Simulation summary

When ordered GeS0.75Te0.25 (Amm2) is calculated with r²SCAN, the mean atomic volume is 22.7 Å³/atom.